First-principles data

Co2Ni5Al7 (P2/m), +2.4% biaxial strain in the (010) plane, other dimensions held / DFT-LDA / average nearest-neighbor distance ⟨d_NN⟩ 2.478 Å / distance from aluminum to the closest atom in its first coordination shell 2.465 Å / largest Al–ligand distance in the first coordination shell 2.951 Å
PbSn₄Se₅ (I4/mmm), +2.4% equibiaxial strain in (001), other strain components zero / DFT (PBEsol) / average nearest-neighbor distance ⟨d_NN⟩ 2.971 Å / distance from tin to the closest atom in its first coordination shell 2.948 Å / largest Sn–ligand distance in the first coordination shell 3.060 Å
In3ScO6 (R3), on the lattice of In3GaO6 / DFT (PBE) / average nearest-neighbor distance ⟨d_NN⟩ 2.090 Å / mean distance d_avg of the 6 nearest atoms from the Sc site 2.119 Å
Nb₂WMo (Cmm2), uniaxial ε_[100] = +1.6%, ε_⊥ = 0 / DFT (PBE) / average nearest-neighbor distance ⟨d_NN⟩ 2.764 Å / distance from molybdenum to the closest atom in its first coordination shell 2.719 Å / largest Mo–ligand distance in the first coordination shell 3.278 Å
Sc₂GaAlN₄ (Imm2), uniaxial ε_[010] = +1.5%, ε_⊥ = 0 / DFT (PBEsol) / average nearest-neighbor distance ⟨d_NN⟩ 2.081 Å / distance from scandium to the closest atom in its first coordination shell 2.092 Å / largest Sc–ligand distance in the first coordination shell 2.286 Å
Rb₄Au₇Sn₂ (R3̄m), uniaxial ε_[0001] = +1.5%, ε_⊥ = 0 / DFT (r2SCAN) / average nearest-neighbor distance ⟨d_NN⟩ 2.957 Å / distance from rubidium to the closest atom in its first coordination shell 3.650 Å / largest Rb–ligand distance in the first coordination shell 4.478 Å
HfS2, sheet / DFT (PBE) / average nearest-neighbor distance ⟨d_NN⟩ 2.558 Å / thickness t measured between outermost atomic centres 2.897 Å / unit-cell edge length a 3.652 Å / mean distance d_avg of the 6 nearest atoms from the Hf site 2.558 Å
K₂MgH₄ (I4/mmm), +3.6% equibiaxial strain in (001), other strain components zero / DFT (PBEsol) / average nearest-neighbor distance ⟨d_NN⟩ 2.246 Å / distance from hydrogen to the closest atom in its first coordination shell 1.988 Å / largest H–ligand distance in the first coordination shell 2.068 Å